elemental silicon, Re(Si), charge state -1; DFT-PBEsol (remark: from a small supercell, whose images affect the defect strongly); isotropic on-site force constant of Re 21.6 eV/Å²
reaction of CH3C(O)OOH with SiH(SiH3)(OSiH3)2 in water to give CH3COOH and SiH(OSiH3)3, purely implicit solvation in pure water, undissociated molecules at 1 M; PBE0-D3(BJ)/SMD//B3LYP-D4 (remark: checked against only a few measurements); Gibbs free energy of reaction at 25 °C -526.6 kJ mol⁻¹
otherwise Cl-covered Si(001)-2×1, reaction H* + H* → H2(g) (recombinative desorption) at the two atoms of one dimer (Ge-H and Ge-H), 2.36 nm² cell; rev-vdW-DF2//r2SCAN+rVV10 (remark: r2SCAN+rVV10 missed its lab check on barriers); ΔE‡ 2.03 eV; reverse barrier from the adsorbed products 0.96 eV
amorphous Si3N4 with 4.3 NH2/nm² and 4.3 NH/nm², band of the rock of NH2 bonded to Si (the lower in wavenumber of 2 such; 4 modes per cell), slab model with a cell area of 1.2 nm²; DFT-PBEsol (remark: not checked against measurements; one small patch, and a learned potential made the glass); absolute IR intensity A per cell (E-field perpendicular to the surface) 23 km/mol